{"compound": "alpha-GaN", "system": "S_{N}-v_{Ga} associate, charge -1, spin 1/2, about C1 symmetry, nucleus: S with 3 Ga at 2.24 to 2.27 Å, part of the defect, 3.08 Å from the atom with the most spin", "method": "DD-PBE0 on HSE06 geometries", "remark": "the isotropic part lacks core polarization", "isotropic ³³S hyperfine coupling a [MHz]": 14.9, "axial ³³S hyperfine coupling b (A∥ = a + 2b) [MHz]": 2.61}
{"compound": "a-In-Al-Zn-O (In:Al:Zn = 3:1:2) containing an H_i defect", "system": "mean over 4 sites with 2 In around the site", "method": "DFT-HSE06", "remark": "a learned potential made the glass; not checked against measurements; in r2SCAN it would probably ionise first at some sites; a larger cell would probably lower r2SCAN's barrier at most sites", "lowest single-hop barrier (charge -1, from H on metal to a hydroxyl) [eV]": 1.30}